Computed values

BaSbSe2F [No. 2]
functional: r2SCAN+rVV10
net magnetic moment μ: 0.00 μB/atom